First-principles data

PET-MAD-S 1.6+D3(BJ) (machine-learned potential) gives the neutral point defect V_Cu (site 2 of 2) in tetragonal ordered CuIn0.5Al0.5Se2 (I-4) (32-atom simulation cell, with respect to the elemental phases) a formation energy of 0.16 eV.
r²SCAN gives the neutral point defect V_Si in Cr3Si-type trimolybdenum silicide (supercell of 32 atoms, under silicon-rich conditions) (remark: doubtful: it includes the strain energy of another functional's geometry) a formation energy of 3.35 eV.